Computed values

DFT (PBEsol) predicts that an As2 La2 Pt1(10-10) slab in P6_3/mmc (11.3 Å film) has a mean density of states in a window of roughly ±0.2 eV centred on E_F of 0.352 states/eV per atom.

r2SCAN+D3(BJ) predicts that Mo1 S5 Te1 W2 in P3m1 has a cell parameter a of 3.226 angstrom and a lattice parameter c of 19.03 angstrom.

DFT (r2SCAN) predicts that an ordered Mg0.4Cd0.6Te(100) slab in C2 (20.4 Å film) has an average nearest-neighbor distance ⟨d_NN⟩ of 2.757 angstrom, a separation of the film's two opposite outermost atomic planes of 20.17 angstrom and a shortest interatomic distance of 2.609 angstrom.

SOGGA gives a substitutional Cd impurity at the Ti site in Pd2 Ti1 in I4/mmm (20% Cd) a mean density of states in a window of roughly ±0.4 eV centred on E_F of 0.653 states/eV per atom.

DFT (PBEsol) predicts that a substitutional F impurity at the O site in B2 Ba1 O6 Pb1 in R-3 (1 in 24) has a substitution energy of -0.6 eV.

HSEsol gives a beta-YF3-type gadolinium(III) fluoride(100) slab (9.8 Å film) an ionization potential of 8.9 eV.

DFT (PBEsol) gives Co1 Cu1 Ni1 Si1 in F-43m a mean density of states in a window of roughly ±0.4 eV centred on E_F of 0.616 states/eV per atom and a largest atomic spin magnetic moment of 0.000 μ_B.

N12 predicts that a neutral Ag vacancy defect in Ag1 Cr1 S4 Ti1 in I2_12_12_1 (28-atom cell, from the pure elements) (remark: doubtful: it includes the strain energy of another functional's geometry) has a formation enthalpy of 0.6 eV.